With DFT (LDA), we obtain for monoclinic LaAu3Ge in Cm, No. 8 a DOS within ~0.2 eV of E_F of 0.433 states/eV per atom.